Computed values

a-In–Ga–Zn–O with cation ratio In:Ga:Zn = 2:1:1, O atom (neighbours Zn at 1.89 Å (which has 4 O), Zn at 1.96 Å (4 O), In at 2.09 Å (5 O), Zn at 2.19 Å (5 O); 2.5 Å from the defect) at an O vacancy (charge +2; the missing O was bonded to 3 In and 1 Zn; nearest metals In at 2.1 Å, In at 2.4 Å, Zn at 2.5 Å, In at 2.8 Å and Zn at 3.1 Å), 1 eV broadening applied, energy calibrant: measured ZnO peak by r2SCAN with a full core hole (remark: not checked against measurements; a learned potential made the glass; includes a lasting rearrangement of the glass) → peak cross-section of the O K-edge absorption (1st of 5 peaks) 0.98 Mb, peak cross-section of the O K-edge absorption (2nd of 5 peaks) 0.89 Mb, peak cross-section of the O K-edge absorption (3rd of 5 peaks) 0.48 Mb, peak cross-section of the O K-edge absorption (4th of 5 peaks) 0.45 Mb, peak cross-section of the O K-edge absorption (5th of 5 peaks) 0.46 Mb
a-In–Ga–Zn–O with cation ratio In:Ga:Zn = 1:3:6, O atom (neighbours Ga at 1.85 Å (which has 4 O), Ga at 1.96 Å (4 O), Zn at 2.05 Å (4 O), Zn at 2.13 Å (5 O)), pristine structure from quench run 1, 1 eV line broadening, absolute energy scale set by the measured peak of ZnO by r2SCAN with a full core hole (remark: not checked against measurements; a learned potential made the glass) → peak cross-section of the O K-edge absorption (1st of 2 peaks) 1.34 Mb, peak cross-section of the O K-edge absorption (2nd of 2 peaks) 0.34 Mb
amorphous InGaZnO4 of low density (5.24 g/cm³), O atom (neighbours Zn at 1.92 Å (which has 4 O), Zn at 2.11 Å (5 O), In at 2.12 Å (6 O), In at 2.16 Å (6 O)), defect-free, quenched sample 2, 1 eV broadening, energy scale calibrated to ZnO's measured peak by LAK with a full core hole on r2SCAN geometries (remark: not checked against measurements; a learned potential made the glass) → peak cross-section of the O K-edge absorption (1st of 4 peaks) 1.10 Mb, peak cross-section of the O K-edge absorption (2nd of 4 peaks) 0.76 Mb, peak cross-section of the O K-edge absorption (3rd of 4 peaks) 0.58 Mb, peak cross-section of the O K-edge absorption (4th of 4 peaks) 0.36 Mb
amorphous In-Ga-Zn oxide (In:Ga:Zn = 2:1:2), O atom (neighbours Zn at 2.00 Å (which has 4 O), Zn at 2.03 Å (4 O), In at 2.08 Å (4 O), In at 2.20 Å (5 O); 2.93 Å from the defect) at an O vacancy (charge 0; the missing O was bonded to 2 In and 2 Zn; nearest metals Zn at 1.8 Å, In at 1.9 Å, Zn at 2.2 Å, In at 2.5 Å and In at 2.9 Å), 1 eV broadening, energy scale calibrated to ZnO's measured peak by LAK with a full core hole on r2SCAN geometries (remark: not checked against measurements; a learned potential made the glass; it may ionize in a larger cell) → peak cross-section of the O K-edge absorption (1st of 5 peaks) 1.07 Mb, peak cross-section of the O K-edge absorption (2nd of 5 peaks) 0.89 Mb, peak cross-section of the O K-edge absorption (3rd of 5 peaks) 0.45 Mb, peak cross-section of the O K-edge absorption (4th of 5 peaks) 0.47 Mb, peak cross-section of the O K-edge absorption (5th of 5 peaks) 0.47 Mb
a-In–Ga–Zn–O with cation ratio In:Ga:Zn = 4:1:1, O atom (neighbours Ga at 1.83 Å (which has 5 O), In at 2.09 Å (6 O), In at 2.18 Å (5 O)), pristine structure from quench run 3, 1 eV line broadening, absolute energy scale set by the measured peak of ZnO by r2SCAN with half a core hole (remark: not checked against measurements; a learned potential made the glass) → peak cross-section of the O K-edge absorption (1st of 2 peaks) 0.79 Mb, peak cross-section of the O K-edge absorption (2nd of 2 peaks) 1.25 Mb
a-In–Ga–Zn–O with cation ratio In:Ga:Zn = 1:1:2, O atom (neighbours Zn at 1.91 Å (which has 4 O), Zn at 1.92 Å (5 O), In at 2.14 Å (6 O)), pristine structure from quench run 4, 1 eV line broadening, absolute energy scale set by the measured peak of ZnO by r2SCAN with a full core hole (remark: not checked against measurements; a learned potential made the glass) → peak cross-section of the O K-edge absorption (1st of 2 peaks) 1.08 Mb, peak cross-section of the O K-edge absorption (2nd of 2 peaks) 0.65 Mb
In-Ga-O in the amorphous phase (In:Ga at. ratio 3:1), O atom (neighbours Ga at 1.89 Å (which has 5 O), In at 2.11 Å (6 O), In at 2.15 Å (6 O)), pristine structure from quench run 1, 1 eV line broadening, absolute energy scale set by the measured peak of ZnO by LAK with a full core hole on r2SCAN geometries (remark: not checked against measurements; a learned potential made the glass) → peak cross-section of the O K-edge absorption (1st of 2 peaks) 0.96 Mb, peak cross-section of the O K-edge absorption (2nd of 2 peaks) 0.71 Mb
amorphous In-Zn oxide (In:Zn = 1:1), O atom (neighbours Zn at 1.92 Å (which has 4 O), In at 2.18 Å (6 O), In at 2.23 Å (5 O), In at 2.38 Å (3 O); 3.76 Å from the defect) at an O vacancy (charge 0; the missing O was bonded to 2 In and 1 Zn; nearest metals In at 1.7 Å, Zn at 2.0 Å, In at 2.2 Å, In at 3.1 Å and Zn at 3.8 Å), 1 eV broadening, energy scale calibrated to ZnO's measured peak by LAK with a full core hole on r2SCAN geometries (remark: not checked against measurements; a learned potential made the glass) → peak cross-section of the O K-edge absorption (1st of 4 peaks) 1.03 Mb, peak cross-section of the O K-edge absorption (2nd of 4 peaks) 0.83 Mb, peak cross-section of the O K-edge absorption (3rd of 4 peaks) 0.59 Mb, peak cross-section of the O K-edge absorption (4th of 4 peaks) 0.51 Mb